Crystal  Symmetry  Method  Logarithmic volume derivative of the magnetic moment  Bulk modulus [GPa]  measured
orthorhombic RuCrAs  Pnma, No. 62  DFT (r2SCAN)  0.90  154  -
tetragonal NiFe2Cr  I4/mmm, No. 139  DFT (r2SCAN)  1.00  155  -
cubic GaNiV6  Pm-3, No. 200  DFT (r2SCAN)  1.63  194  -
orthorhombic W5V5Si6  Amm2, No. 38  DFT (r2SCAN)  10.9  247  -
orthorhombic Al4MnSr  Pmma, No. 51  DFT (r2SCAN)  0.79  50.8  -
orthorhombic CrNiBaS3  Cmcm, No. 63  DFT (r2SCAN)  0.90  60.5  -
tetragonal CuCo8  I4/mmm, No. 139  DFT (r2SCAN)  0.44  203  -
orthorhombic Cr5V3  Cmmm, No. 65  DFT (r2SCAN)  2.88  122  -
cubic PdFeV6  Pm-3, No. 200  DFT (r2SCAN)  3.71  199  -
orthorhombic Ru6MnSi5  Cmmm, No. 65  DFT (r2SCAN)  0.64  268  -
cubic SnIrCoSc  F-43m, No. 216  DFT (r2SCAN)  0.88  161  -
NiRh4Ga3  Pmmm  DFT (r2SCAN)  0.61  216  -
trigonal Fe2TiP2  P-3m1, No. 164  DFT (r2SCAN)  2.74  119  -
Ru-1212 (Ru-1212)  P4/mmm, No. 123  DFT (r2SCAN)  0.09  143  bulk modulus 147 GPa (tetragonal, powder, Birch-Murnaghan fit to 32 GPa, with pressure derivative 8.5, synchrotron XRD)
Co2Ga  I4/mmm  DFT (r2SCAN)  0.83  157  -
tetragonal AuPd3Fe2  P4/mmm, No. 123  DFT (r2SCAN)  0.31  172  -
trigonal Fe2YBa3O9  P-3m1, No. 164  r2SCAN+U  0.58  129  -
tetragonal Ga2MgBa5  I4/mcm, No. 140  DFT (r2SCAN)  0.33  16.0  -
hexagonal CuY8  P-62m, No. 189  DFT (r2SCAN)  1.28  43.7  -
tetragonal Al2ZnFeLa  P4/mmm, No. 123  DFT (r2SCAN)  1.93  73.7  -
tetragonal YLaSr2  P4mm, No. 99  DFT (r2SCAN)  0.01  18.9  -
Sr2NiPtO6  Cm  r2SCAN+U  0.38  145  -
tetragonal Mn6GeSi  P4/mmm, No. 123  DFT (r2SCAN)  1.10  87.5  -
monoclinic HfCrTe4  P2/m, No. 10  r2SCAN+rVV10  0.30  30.9  -